transition-state theory on r2SCAN+rVV10 (no better than guessing on published processes) gives the initial uptake of Si2Cl6 after the inhibitor (dimethylamino)trimethylsilane (100 Pa; a layer with a one-molecule gap in each cell wherever it stays) on H-terminated Si(100)-(2×1) (one H per dimer atom) vs. a-SiO$_{2}$ (4.1 OH/nm²) (precursor partial pressure 10 Pa) (remark: this method missed its lab check on sticking probabilities; first steps on ideal surfaces, not a film's selectivity; one patch of a glass that a learned potential made; the limits are for a further step that takes 1 s or no time; the slab has a lower form; this approach missed its lab check on selectivity) a decadic logarithm of the rate of uptake on H-terminated Si normalised to that on SiO$_{2}$ (lower bound, 250 °C) of -6.4 and a high end of the range of log10(rate of uptake on Si with H termination / rate on SiO$_{2}$) at 250 °C of -3.2.